Sr₃AuPO₂ (#156) by r²SCAN -> density ρ 5.67 g cm⁻³, formation energy with respect to competing phases 84 meV per atom, cohesive energy 4.62 eV/atom, N(EF) 0.05 per eV per atom
Zn₃Sc₂N₄ (#123) by r²SCAN -> density ρ 4.60 g cm⁻³, formation energy with respect to competing phases 261 meV per atom, cohesive energy 4.24 eV/atom
ZnTi₂GeS₆ (#31), spin polarisation off by r2SCAN+rVV10 -> density ρ 3.41 g cm⁻³, cohesive energy 4.53 eV/atom
FeCoAl4 (P4/mmm), no spin by r²SCAN -> density ρ 4.93 g cm⁻³, cohesive energy 4.26 eV/atom, N(EF) 0.44 per eV per atom